compound	case	functional	remark	result
bare (110) face of molybdenum	reaction MoO2(acac)2 → MoO(acac)2* + O* (MoO2(acac)2 = bis(acetylacetonato)dioxomolybdenum) at a full inhibitor layer of butanethiol (bound by BuSH → C4H9S* + ½ H2; 5.9 per nm²), less one molecule per cell,, supercell area of 1.54 nm²	rev-vdW-DF2//r2SCAN+rVV10	not checked against measurements; the inhibitors move aside, over an unknown barrier	adsorbed-product state energy with respect to the isolated reactants -0.69 eV
the reaction RuH(PF2)2(PF3)2* → RuH(PF2)2(PF3)* + PF3* on Ru(0001)	-	rev-vdW-DF2	this method puts whole depositions too far uphill; a bond is so stretched that an adsorbate may be little more than its pieces	reaction energy relative to isolated adsorbed species, without coadsorbate interactions -0.39 eV